{"formula": "Cu", "sg": "Fm-3m", "case": "B-H pair (interstitial B and interstitial H), 108-site supercell", "xc": "DFT-r2SCAN", "remark": "not checked against measurements; the lone B has another site of nearly the same energy", "E_bind for the most energetically favourable geometry found (positive if bound) [eV]": 0.010}